Calculated properties

Task: estimate the DFT (r2SCAN) result for CsMg2Zn2P3 (Pmmm, orthorhombic).
Answer: mean Bader basin volume (Cs) 37.5 Å³, mean Bader basin volume (Mg) 6.1 Å³, mean Bader basin volume (Zn) 16.1 Å³ and mean Bader basin volume (P) 34.6 Å³

Task: estimate the r2SCAN+rVV10 result for Cs2SeCl4 (I4/mmm, tetragonal).
Answer: mean Bader basin volume (Cs) 37.5 Å³, mean Bader basin volume (Se) 26.8 Å³ and mean Bader basin volume (Cl) 32.6 Å³

Task: estimate the DFT (r2SCAN) result for MnNi5Te (P4/mmm, tetragonal).
Answer: mean Bader basin volume (Mn) 10.2 Å³, mean Bader basin volume (Ni) 12.1 Å³ and mean Bader basin volume (Te) 21.9 Å³

Q: What does DFT (r2SCAN) give for La2FeC4 (Ibam, orthorhombic)?
A: The mean Bader basin volume (La) is 20.6 Å³, the mean Bader basin volume (Fe) is 12.2 Å³ and the mean Bader basin volume (C) is 13.4 Å³.

Task: estimate the DFT (r2SCAN) result for Ba3Au4Ge2 (C2/m, monoclinic).
Answer: mean Bader basin volume (Ba) 27.4 Å³, mean Bader basin volume (Au) 30.2 Å³ and mean Bader basin volume (Ge) 26.3 Å³

Task: estimate the DFT (r2SCAN) result for La3Pd2Ge7 (P2/m, monoclinic).
Answer: mean Bader basin volume (La) 21.9 Å³, mean Bader basin volume (Pd) 20.3 Å³ and mean Bader basin volume (Ge) 21.5 Å³

Task: estimate the DFT (r2SCAN) result for Sc3Co8Cu (R3m).
Answer: mean Bader basin volume (Sc) 10.4 Å³, mean Bader basin volume (Co) 14.1 Å³ and mean Bader basin volume (Cu) 14.2 Å³

Task: estimate the DFT (r2SCAN) result for LiGeSbSe3 (P3m1, trigonal).
Answer: mean Bader basin volume (Li) 4.1 Å³, mean Bader basin volume (Ge) 18.9 Å³, mean Bader basin volume (Sb) 21.7 Å³ and mean Bader basin volume (Se) 31.6 Å³